Calculated properties

aqueous conversion of [Sr(C4H4O6)(H2O)6] (dodecahedral, singlet, ligand bound by 2 carboxyl O, protonated at alcohol O ×2) to [Sr(C4H4O6)(H2O)7] (capped square antiprismatic, singlet, ligand bound by 2 carboxyl O, protonated at alcohol O ×2), balanced by liquid water; ligand, in any protonation state: L-tartrate by ωB97M-V/SMD//B3LYP-D4 with no outer waters (remark: not checked against measurements) → standard Gibbs energy change (ΔG°, 25 °C) 11.3 kJ/mol
aqueous conversion of [Mg(C3H2O4)(OH)(H2O)3]⁻ (octahedral, singlet, ligand bound by 2 carboxyl O) to [Mg(C3H2O4)(OH)(H2O)4]⁻ (octahedral, singlet, ligand bound by 1 carboxyl O), balanced by liquid water; ligand, in any protonation state: malonate by ωB97M-V/SMD//B3LYP-D4 with 12 explicit outer waters and a learned potential's vibrations (remark: not checked against measurements; unsure by about 10 kJ/mol) → standard Gibbs energy change (ΔG°, 25 °C) 4.0 kJ/mol